Computed values

CH₃C(C)CHC(CH₃)CHO adsorbed on the Ru(101̄1) surface / rev-vdW-DF2 / shortest bond from adsorbate C to surface Ru 2.02 Å / shortest bond from adsorbate O to surface Ru 2.12 Å / longest C-C bond length within the adsorbate 1.52 Å / C-O bond length within the adsorbate 1.39 Å